Task: estimate the r²SCAN+rVV10 result for OsOF4 [P2_1/c].
Answer: elastic stiffness C11 28.1 GPa, elastic stiffness C12 13.1 GPa, elastic stiffness C13 13.0 GPa, elastic stiffness C22 37.1 GPa, elastic stiffness C23 20.4 GPa and elastic stiffness C33 31.6 GPa

Task: estimate the r²SCAN+rVV10 result for Ba2ZnHfS5 [Cmc21].
Answer: hole effective mass along the a axis 0.82 mₑ, mh* along c 1.5 mₑ and mh* (∥ b) 2.4 mₑ

Task: estimate the r2SCAN result for CrNiAs [Pnma].
Answer: maximum ρλ over the transport axes 49.1 ×10⁻¹⁶ Ω m² and spin polarization of the current 49 %

Task: estimate the r²SCAN+rVV10 result for Tl3SCl [C2/m].
Answer: E_hull 60 meV atom⁻¹, cohesive energy per atom 2.97 eV per atom, volumetric mass density 7.58 g/cm^3 and ΔEf with SOC -0.603 eV per atom

Task: estimate the r²SCAN+U result for MnTi2O5 [C2/c].
Answer: electron effective mass along a direction 17° from [001] 1.2 mₑ, electron effective mass at 17° from the normal to the bc plane 3.0 mₑ and me*[010] 3.5 mₑ

Q: What does r2SCAN give for Pd3Zn [Pmmn]?
A: The volume-normalized absorption cross section of a small nanosphere in water (400–700 nm) is 18 μm²/μm³ and the volume-normalized absorption cross section of a small nanosphere in water (700–1350 nm) is 4.5 μm²/μm³.

Q: What does r2SCAN give for perovskite EuPdH3?
A: The plasma energy is 4.81 eV, the r.m.s. Fermi speed is 6.46 ×10⁵ m/s, the λ × ρ0 is 15.6 ×10⁻¹⁶ Ω m² and the spin polarization of the current is -40 %.

Q: What does r2SCAN give for Cs2MgFe(CN)6 [Fm-3m]?
A: The modulus of rigidity is 17.7 GPa, the Young's modulus E is 48.0 GPa, the Poisson ratio is 0.35, the volumetric mass density is 2.98 g/cm^3, the modulus of hydrostatic compression is 54.8 GPa and the universal elastic anisotropy index is 5.7.

Task: estimate the r2SCAN result for Sc2TiN3 [I4/mmm].
Answer: scandium electric field gradient (Vzz) 1.12 ×10²¹ V/m², EFG asymmetry (Sc) 0.00, absolute value of eQV_zz/h at the scandium nucleus 5.96 MHz, highest Sc NQR frequency 1.28 MHz, titanium electric field gradient (Vzz) -3.73 ×10²¹ V/m² and EFG asymmetry (Ti) 0.00

Q: What does r²SCAN shifted to the HSE06 gap give for K4MgF6 [R-3c]?
A: The direct optical absorption onset E_onset at 1 μm⁻¹ is 8.41 eV, the computed offset of the absorption onset above the band gap is 0.07 eV, the direct optical absorption onset E_onset at 10 μm⁻¹ is 9.18 eV, the α at 589 nm (direct transitions only) is 0.00 per μm and the photovoltaic efficiency limit of a 0.5 μm film from direct optical transitions is 0.0 %.

Task: estimate the r²SCAN+U result for Ni4Mo4O17(O2) [P1].
Answer: slope of Eg versus pressure -25.4 meV/GPa, computed ∂Eg/∂(ln V) 1.23 eV, computed dE_g^dir/d ln V 1.22 eV, logarithmic volume derivative of the magnetic moment 0.04 and modulus of hydrostatic compression 48.6 GPa

Task: estimate the r2SCAN result for Pd8PtGe2 [C2/m].
Answer: g(EF) 0.53 per eV per atom

Q: What does r2SCAN give for CoRh2Ir9 [P4/mmm]?
A: The compression modulus is 342 GPa.

Task: estimate the HSE06 result for Na3Si3N5 [P-1].
Answer: computed direct band gap 4.62 eV and computed E_gap with SO coupling 4.30 eV

Q: What does r2SCAN give for Rh3Zn2Si2 [R-3m]?
A: The ε2^inter(0.5 eV) is 56, the ε2^inter(0.75 eV) is 25, the ε2^inter(1 eV) is 19, the ε2^inter(1.25 eV) is 10, the ε2^inter(1.5 eV) is 11 and the ε2^inter(2 eV) is 18.

Q: What does r²SCAN+U give for Ac2CuCoO6 [C2/m]?
A: The heat of formation is -2.46 eV per atom.

Task: estimate the r2SCAN result for CaMg2Au [Cmcm].
Answer: N_3d(EF) of Ca in states/(eV·Ca atom) 0.59 and N_5d(EF) of Au in states/(eV·Au atom) 0.039

Q: What does r²SCAN+U shifted to the HSE06 gap give for VWF6 [R-3]?
A: The static index of refraction (electronic only) is 2.05, the ε∞ is 4.20, the optical constant n at 589 nm is 0.61, the birefringence Δn at long wavelengths is 0.104, the 589 nm birefringence is 0.448 and the direct optical absorption onset E_onset at 1 μm⁻¹ is 1.37 eV.

Q: What does r2SCAN give for La3Pd2Si2N3 [I4/mmm]?
A: The 5d orbital population per La atom (occupied states) is 1.6, the EF-referenced center of mass of the occupied La 5d partial DOS is -2.83 eV, the 4f orbital population per La atom (occupied states) is 0.2, the EF-referenced center of mass of the occupied La 4f partial DOS is -2.42 eV, the 4d orbital population per Pd atom (occupied states) is 9.2 and the EF-referenced center of mass of the occupied Pd 4d partial DOS is -4.26 eV.

Task: estimate the r2SCAN result for Zr7Co2Pt2 [Imm2].
Answer: average Bader volume of Zr 16.6 Å3, average Bader volume of Co 22.3 Å3 and average Bader volume of Pt 27.8 Å3

Task: estimate the r2SCAN result for Rb2HgB9Se9 [P-1].
Answer: B–B nearest-neighbor distance 1.76 Å, nearest-neighbour bond length d(B–Se) 1.92 Å, nearest-neighbour bond length d(Hg–Se) 2.56 Å and nearest-neighbour bond length d(Rb–Se) 3.46 Å

Q: What does r²SCAN shifted to the HSE06 gap give for CuCdRhF6 [P4_2nm]?
A: The refractive index perpendicular to the c axis at 589 nm is 2.21 and the nc(589 nm) is 1.75.

Q: What does r2SCAN give for FeCoP2 [P2_1/m]?
A: The elastic stiffness C46 is 0.9 GPa.

Task: estimate the r²SCAN+rVV10 result for PbGeS3 [P21/c].
Answer: mh* (∥ b) 0.47 mₑ, hole mass along an axis tilted 15° from [10−1] 1.3 mₑ and hole mass along an axis tilted 12° from [101] 4.8 mₑ

Task: estimate the r²SCAN+rVV10 result for K2CuAuCl6 [I4/mmm].
Answer: E_hull 20 meV atom⁻¹, cohesive energy per atom 3.08 eV per atom, volumetric mass density 3.67 g/cm^3 and ΔEf with SOC -1.314 eV per atom

Q: What does r2SCAN give for ScAg2Au [Pmmn]?
A: The ε2^inter(0.5 eV) is 73, the ε2^inter(0.75 eV) is 32, the ε2^inter(1 eV) is 25, the ε2^inter(1.25 eV) is 23, the ε2^inter(1.5 eV) is 18 and the ε2^inter(2 eV) is 17.

Task: estimate the r²SCAN+rVV10 shifted to the HSE06 gap result for AgCuRe2O8 [C2/m].
Answer: computed offset of the absorption onset above the band gap 0.11 eV, direct optical absorption onset E_onset at 10 μm⁻¹ 2.29 eV, α at 589 nm (direct transitions only) 0.00 per μm and photovoltaic efficiency limit of a 0.5 μm film from direct optical transitions 16.5 %

Task: estimate the r2SCAN result for Mg2Zn3SeS4 [I-4m2].
Answer: modulus of rigidity 26.7 GPa, Young's modulus E 70.8 GPa, Poisson ratio 0.33, volumetric mass density 3.51 g/cm^3, modulus of hydrostatic compression 67.5 GPa and universal elastic anisotropy index 0.82

Task: estimate the r2SCAN result for La2PdAuZn4 [Amm2].
Answer: cell volume per atom 20.2 Å3/atom

Q: What does r2SCAN give for Ti4TaBi [P-1]?
A: The computed band gap is 0.00 eV.

Q: What does r2SCAN give for Ba4AuN [Cmcm]?
A: The plasma energy is 1.71 eV, the r.m.s. Fermi speed is 2.91 ×10⁵ m/s, the λ × ρ0 is 50.5 ×10⁻¹⁶ Ω m², the smallest principal plasma frequency is 1.53 eV, the largest intraband plasma frequency is 1.99 eV and the figure of merit ρλ along the optimal transport axis is 40.6 ×10⁻¹⁶ Ω m².

Task: estimate the r2SCAN result for La3Pt4Zn7 [C2/m].
Answer: 5d orbital population per La atom (occupied states) 2.5, EF-referenced center of mass of the occupied La 5d partial DOS -2.80 eV, 4f orbital population per La atom (occupied states) 0.2, EF-referenced center of mass of the occupied La 4f partial DOS -2.09 eV, 5d orbital population per Pt atom (occupied states) 9.2 and EF-referenced center of mass of the occupied Pt 5d partial DOS -3.35 eV